DFT (PBEsol) predicts that Au3IrTi4 [P4/mmm] has a volume per atom of 16.1 Å3/atom.